DFT results

Formula, System, Method, Remark, Result
a Si dangling bond (backed by two O and one Si) near the interface of SiO2 on Si(110), "1.4 Å into the amorphous SiO2 from interface 1, total charge 0, reaction: Si-H + H′2 → Si-H′ + HH′", HISS, one path at one site in one model; the same calculation in HSE06 missed its lab check, "energy of the reaction's starting structure, taking the isolated uncharged passivated site plus H2 in vacuum as zero 0.45 eV; TS energy vs. isolated neutral passivated site + H2(g) 2.64 eV; E_final − [E(isolated neutral passivated site) + E(H2, gas)] 0.06 eV"
"near-interface Si dangling bond backed by three N, Si3N4 on the polar faces of GaN", "5.1 Å into the amorphous Si3N4 from interface 2, the N face, (000-1), of GaN against Si3N4, total charge 0, reaction: Si-H + H′2 → Si-H′ + HH′", HISS, one path at one site in one model; not checked against measurements, "energy of the reaction's starting structure, taking the isolated uncharged passivated site plus H2 in vacuum as zero 0.43 eV; E_final − [E(isolated neutral passivated site) + E(H2, gas)] 0.43 eV"
twofold-coordinated N with a dangling bond (bonded to two Si) near the Si2N2O/Si(001) interface, "4.7 Å into the amorphous Si2N2O from interface 2, total charge 0, reaction: N-H + H′2 → N-H′ + HH′", HISS, one path at one site in one model; not checked against measurements, "energy of the reaction's starting structure, taking the isolated uncharged passivated site plus H2 in vacuum as zero 0.81 eV; TS energy vs. isolated neutral passivated site + H2(g) 3.77 eV; E_final − [E(isolated neutral passivated site) + E(H2, gas)] 0.81 eV"
a Si dangling bond (backed by two Ge and one O) near the interface of HfO2/SiO2 on Si0.75Ge0.25(001) strained to Si, "0.4 Å into the Si0.75Ge0.25 from interface 4, the lower (001) face of Si0.75Ge0.25 against SiO2, total charge 0, reaction: Si-H + H′2 → Si-H′ + HH′", r2SCAN+rVV10, one path at one site in one model; the reactants have a lower arrangement; the same calculation in HSE06 missed its lab check, "energy of the reaction's starting structure, taking the isolated uncharged passivated site plus H2 in vacuum as zero 0.41 eV"
Si-centred dangling bond with C₃ back-bonds near the nitrogen-incorporated SiO2/4H-SiC polar-face interfaces, "0.7 Å into the 4H-SiC from interface 1, the Si face, (0001), of 4H-SiC against nitrided SiO2, total charge 0, reaction: Si-H + H′2 → Si-H′ + HH′", DFT (r2SCAN), one path at one site in one model; the same calculation in HSE06 missed its lab check, "energy of the reaction's starting structure, taking the isolated uncharged passivated site plus H2 in vacuum as zero 0.29 eV; TS energy vs. isolated neutral passivated site + H2(g) 2.72 eV; E_final − [E(isolated neutral passivated site) + E(H2, gas)] 0.29 eV"
an N dangling bond (backed by three Ga) near the interface of Al2O3 on Al0.25Ga0.75N(0001), "1.0 Å into the Al0.25Ga0.75N from interface 2, the N face, (000-1), of Al0.25Ga0.75N against Al2O3, total charge 0, reaction: N-H + H′2 → N-H′ + HH′", DFT (r2SCAN), one path at one site in one model; not checked against measurements, "energy of the reaction's starting structure, taking the isolated uncharged passivated site plus H2 in vacuum as zero 0.88 eV; TS energy vs. isolated neutral passivated site + H2(g) 2.80 eV; E_final − [E(isolated neutral passivated site) + E(H2, gas)] 0.88 eV"
an N dangling bond (backed by two Si) near the interface of Si4O5N2 on Si(001), "4.6 Å into the amorphous Si4O5N2 from interface 2, total charge 0, reaction: N-H + H′2 → N-H′ + HH′", HISS, one path at one site in one model; the reactants have a lower arrangement; not checked against measurements, "energy of the reaction's starting structure, taking the isolated uncharged passivated site plus H2 in vacuum as zero 0.10 eV"
a Si dangling bond (backed by three N) near the interface of Si3N4 on the polar faces of Al0.25Ga0.75N, "5.1 Å into the amorphous Si3N4 from interface 2, the N face, (000-1), of Al0.25Ga0.75N against Si3N4, total charge 0, reaction: Si-H + H′2 → Si-H′ + HH′", r2SCAN+rVV10, one path at one site in one model; not checked against measurements, "energy of the reaction's starting structure, taking the isolated uncharged passivated site plus H2 in vacuum as zero 0.34 eV; TS energy vs. isolated neutral passivated site + H2(g) 2.62 eV"
an O dangling bond (backed by three Hf) near the interface of amorphous HfO2 on monolayer WS2, "1.4 Å into the amorphous HfO2 from interface 2, total charge 0, reaction: O-H + H′2 → O-H′ + HH′", HSE06+D3(BJ), one path at one site in one model; not checked against measurements, "energy of the reaction's starting structure, taking the isolated uncharged passivated site plus H2 in vacuum as zero 0.22 eV; TS energy vs. isolated neutral passivated site + H2(g) 1.23 eV; E_final − [E(isolated neutral passivated site) + E(H2, gas)] 0.22 eV"
Si-centred dangling bond with mixed Si₂O back-bonding near SiO2 on Si-strained Si0.75Ge0.25(001), "0.7 Å into the Si0.75Ge0.25 from interface 2, total charge 0, reaction: Si-H + H′2 → Si-H′ + HH′", DFT (r2SCAN), one path at one site in one model; the same calculation in HSE06 missed its lab check, "energy of the reaction's starting structure, taking the isolated uncharged passivated site plus H2 in vacuum as zero 0.73 eV; TS energy vs. isolated neutral passivated site + H2(g) 2.20 eV"
"As DB [one Al, one Ga, one In back-bonded] near the Al2O3/As-terminated In0.5Ga0.5As(001) interface", "1.0 Å into the In0.5Ga0.5As from interface 2, the lower As-terminated (001) face of In0.5Ga0.5As against Al2O3, total charge 0, reaction: As-H + H′2 → As-H′ + HH′", DFT (r2SCAN), one path at one site in one model; an end point may not be fully relaxed; not checked against measurements, "energy of the reaction's starting structure, taking the isolated uncharged passivated site plus H2 in vacuum as zero 0.28 eV; E_final − [E(isolated neutral passivated site) + E(H2, gas)] 0.28 eV"
"three-coordinated Si defect (2 × Si, 1 × O neighbors) near the interface of Si(001) with HfO2", "0.6 Å into the Si from interface 2, the lower (001) face of Si against HfO2, total charge 0, reaction: Si-H + H′2 → Si-H′ + HH′", HISS, one path at one site in one model; the reactants have a lower arrangement; the same calculation in HSE06 missed its lab check, "energy of the reaction's starting structure, taking the isolated uncharged passivated site plus H2 in vacuum as zero 0.49 eV"